Calculated properties

## AuBiO₃ (Ama2), (010) surface plane, t_film = 13.2 Å
DFT (PBEsol) results
average nearest-neighbor distance: 2.034 Å
geometric slab thickness excluding atomic radii: 10.91 Å
smallest interatomic separation: 1.941 Å

## zinc-blende tantalum(IV) carbide, (110) surface plane, t_film = 10.1 Å
DFT-LDA results
average nearest-neighbor distance: 2.028 Å
geometric slab thickness excluding atomic radii: 8.534 Å
smallest interatomic separation: 1.997 Å

## FeCo (P-6m2), (11-20) surface plane, t_film = 6.2 Å
DFT (PBE) results
average nearest-neighbor distance: 2.398 Å
geometric slab thickness excluding atomic radii: 4.980 Å
smallest interatomic separation: 2.361 Å

## breithauptite (nickel monoantimonide) (P6₃/mmc), (11-20) surface plane, t_film = 5.9 Å
DFT (PBEsol) results
average nearest-neighbor distance: 2.514 Å
geometric slab thickness excluding atomic radii: 3.980 Å
smallest interatomic separation: 2.477 Å

## ordered Cd₀.₆Hg₀.₂Zn₀.₂Te (R3m), (11-20) surface plane, t_film = 9.2 Å
DFT (PBE) results
average nearest-neighbor distance: 2.765 Å
geometric slab thickness excluding atomic radii: 7.632 Å
smallest interatomic separation: 2.623 Å

## copper monoxide (CuO) (P4₂/mmc), (101) surface plane, t_film = 5.0 Å
DFT (PBEsol) results
average nearest-neighbor distance: 1.837 Å
geometric slab thickness excluding atomic radii: 3.491 Å
smallest interatomic separation: 1.811 Å

## TaRuN (P4/nmm), (100) surface, 6.0 Å film
DFT (PBE) results
average nearest-neighbor distance: 2.113 Å
geometric slab thickness excluding atomic radii: 4.687 Å
smallest interatomic separation: 2.020 Å

## Si₂CGe (R3m), (11-20) surface plane, t_film = 5.1 Å
DFT (PBEsol) results
average nearest-neighbor distance: 2.060 Å
geometric slab thickness excluding atomic radii: 4.659 Å
smallest interatomic separation: 1.792 Å

## ordered Ge₀.₅Si₀.₅O₂ (P2₁), (001) surface plane, t_film = 14.1 Å
DFT (PBEsol) results
average nearest-neighbor distance: 1.647 Å
geometric slab thickness excluding atomic radii: 13.60 Å
smallest interatomic separation: 1.619 Å

## BiInSb₂Te₆, 2D sheet
DFT (PBEsol) results
average nearest-neighbor distance: 2.980 Å
separation of the outermost nuclei along the surface normal: 7.322 Å
cell parameter a: 4.269 Å
b-axis lattice constant: 7.372 Å
mean separation ⟨d⟩ between bismuth and its 6 closest neighbors: 3.109 Å
mean separation ⟨d⟩ between indium and its 6 closest neighbors: 3.008 Å

## NiAs-type chromium monoantimonide, (10-10) surface plane, t_film = 6.7 Å
DFT-LDA results
average nearest-neighbor distance: 2.633 Å
geometric slab thickness excluding atomic radii: 5.588 Å
smallest interatomic separation: 2.630 Å

## TiNbCu4 (Amm2), (110) surface, 5.7 Å film
DFT (PBEsol) results
average nearest-neighbor distance: 2.499 Å
geometric slab thickness excluding atomic radii: 4.822 Å
smallest interatomic separation: 2.447 Å

## Ga₃Ta₂ (P4/m), (100) surface plane, t_film = 9.5 Å
DFT (PBEsol) results
average nearest-neighbor distance: 2.661 Å
geometric slab thickness excluding atomic radii: 8.043 Å
smallest interatomic separation: 2.583 Å

## η-Sn₄Au (Ccce), (001) surface plane, t_film = 6.5 Å
DFT (PBEsol) results
average nearest-neighbor distance: 2.696 Å
geometric slab thickness excluding atomic radii: 4.853 Å
smallest interatomic separation: 2.679 Å

## CSi₃ (R3m), (11-20) surface plane, t_film = 8.3 Å
DFT (PBEsol) results
average nearest-neighbor distance: 2.000 Å
geometric slab thickness excluding atomic radii: 8.001 Å
smallest interatomic separation: 1.829 Å

## zinc germanium dinitride (ZnGeN₂) (R3m), (11-20) surface plane, t_film = 4.8 Å
DFT (PBE) results
average nearest-neighbor distance: 1.842 Å
geometric slab thickness excluding atomic radii: 3.642 Å
smallest interatomic separation: 1.759 Å

## ordered Ga₀.₅Al₀.₅Sb (R3m), (11-20) surface plane, t_film = 8.8 Å
DFT (PBE) results
average nearest-neighbor distance: 2.682 Å
geometric slab thickness excluding atomic radii: 7.222 Å
smallest interatomic separation: 2.668 Å

## manganese aluminium boride MAB phase (Cmmm), (100) surface plane, t_film = 8.6 Å
DFT (PBEsol) results
average nearest-neighbor distance: 2.001 Å
geometric slab thickness excluding atomic radii: 7.317 Å
smallest interatomic separation: 1.745 Å

## chalcopyrite zinc tin diphosphide, (110) surface plane, t_film = 6.0 Å
DFT (PBEsol) results
average nearest-neighbor distance: 2.379 Å
geometric slab thickness excluding atomic radii: 4.419 Å
smallest interatomic separation: 2.321 Å

## InSbSeTe₂ (R3m), 2D sheet, thickness of 2 layers
PBE+D3(BJ) results
average nearest-neighbor distance: 2.931 Å
separation of the outermost nuclei along the surface normal: 16.44 Å
average interlayer spacing: 9.649 Å

## hexagonal Laves phase Os₂Zr, (10-10) surface plane, t_film = 13.4 Å
r2SCAN meta-GGA results
average nearest-neighbor distance: 2.651 Å
geometric slab thickness excluding atomic radii: 12.03 Å
smallest interatomic separation: 2.393 Å

## VSi (Amm2), (010) surface plane, t_film = 6.0 Å
DFT (PBE) results
average nearest-neighbor distance: 2.460 Å
geometric slab thickness excluding atomic radii: 4.366 Å
smallest interatomic separation: 2.445 Å

## β-trigermanium tetranitride (P6₃/m), (0001) surface plane, t_film = 7.7 Å
DFT (PBEsol) results
average nearest-neighbor distance: 1.798 Å
geometric slab thickness excluding atomic radii: 6.848 Å
smallest interatomic separation: 1.727 Å

## Cu2SnS3 (Cc), (010) surface, 11.4 Å film
DFT (PBEsol) results
average nearest-neighbor distance: 2.276 Å
geometric slab thickness excluding atomic radii: 9.863 Å
smallest interatomic separation: 2.191 Å